[PBEsol] D022 TiAl3 (I4/mmm): formation energy = -0.41 eV per atom [experimental value: formation enthalpy -34 kcal/mol, or -0.369 eV/atom]
[GW (G0W0 from r²SCAN)] Hf2Te3SCl4 (Cm): calculated smallest direct gap = 1.957 eV